CaLi2I4 (110) surface (space group C2/m, monoclinic), 13.0 Å thin film by LDA => electron affinity 2.96 eV
Mn3Ga2Al (space group Cmmm), (100) surface, 5.7 Å film by HISS (remark: doubtful: it includes the strain energy of another functional's geometry) => surface energy 0.75 J/m2
Bi4Rh (space group C2/m, monoclinic), neutral Rh vacancy defect, 30-atom simulation cell, Rh-rich chemical potentials by r2SCAN => formation energy 1.10 eV
PtSe (101) surface (space group P42/m, tetragonal), 9.6 Å thin film by sX-LDA => ionization energy 6.10 eV
CdAuCs2O (space group P21/m, monoclinic) by HSE06 => density of states within about 0.2 eV of the Fermi level 0.155 states/eV per atom
Cd6SSe2Te3 (space group C222), I substituting for Se, 1 in 4 by MGGAC => calculated widest gap near the Fermi level 1.692 eV, calculated gap between filled and empty levels 0.000 eV
D03 GaFe3 (space group Fm-3m, cubic), substitutional Al impurity at the Fe site (next to 8 Fe), 1/24 substitution by LDA (VWN) => density of states within about 0.4 eV of the Fermi level 1.152 states/eV per atom, spin polarisation near the Fermi level -18.02 %, net spin moment of the cell 40.91 μB, largest spin moment on one atom 2.360 μB
Sc5S6 (010) surface (space group C2/m, monoclinic), 5.4 Å thin film by vdW-DF3-opt2 => density of states within about 0.2 eV of the Fermi level 0.469 states/eV per atom
SrMg2Rh2 (space group I4/mmm), neutral Rh vacancy, 25-atom cell, from the pure elements by SevenNet-0 (machine-learned potential) => formation energy 0.19 eV
RuMo8 (110) surface (space group I4/mmm, tetragonal), 13.2 Å thin film by WC (remark: doubtful: it includes the strain energy of another functional's geometry) => surface energy 3.14 J/m2
Al2ZnSc3 (110) surface (space group P4/mmm, tetragonal), 7.0 Å thin film by r2SCAN => mean distance to the nearest neighbour 2.886 Å, distance between the film's outermost nuclei 4.785 Å, shortest distance between two atoms 2.802 Å
LaRhBN (space group P4/nmm), Gd substituting for La, 1 in 8 by HSE06 => substitution energy 0.13 eV